crystal; space group; functional; remark; net spin moment [μB per atom]
BiPbCdTa; P4/nmm; r2SCAN; -; 0.0
LiYC; P-6m2; HSE06; -; 0.0
Bi2CI2; P-3m1; r2SCAN+rVV10; -; 0.0
SbTeCl; Pmn21; r2SCAN+rVV10; -; 0.0
Hf2AcRbO6; Pmn21; PBEsol; -; 0.0
Pb3O2(CO3); Pnma; r2SCAN+rVV10; -; 0.0
Ruddlesden–Popper TiLaKO4; -; r2SCAN; -; 0.0
Sr2H6BBr; R3m; r2SCAN; -; 0.0
erbium niobate (ErNbO4); Cmc21; r2SCAN; 4f moments left out; 0.0
lithium zinc germanate (Li2ZnGeO4); I-4m2; r2SCAN; -; 0.0
Lu5Re2C7; Cmmm; r2SCAN; -; 0.0
Mo3K2S3; P-6m2; r2SCAN+rVV10; -; 0.0
RbPbBr3; P4/mbm; r2SCAN+rVV10; -; 0.0
ZnBiTe; R-3m; r2SCAN+D4; -; 0.0
wurtzite MgS; P63mc; r2SCAN; -; 0.0
Cu4SI2; P-3m1; r2SCAN+D4; -; 0.0
ZrBrClF; P21/m; rev-vdW-DF2; -; 0.0
Ac2RaTe3S3; Pmmn; rev-vdW-DF2; -; 0.0
MnF4; I41/a; r2SCAN+U; the magnetic order is undecided; 0.0
NbCuOCl4; P4/n; r2SCAN+rVV10; -; 0.0
Bi2Ag3Rb2Cs; R3m; r2SCAN; -; 0.0
LiIr3CuZn; P-6; PBE; -; 0.0
copper(I) tetrabromoaluminate (CuAlBr4); P-42c; r2SCAN+rVV10; -; 0.0
Ni2Mg2H3; R-3m; r2SCAN; -; 0.0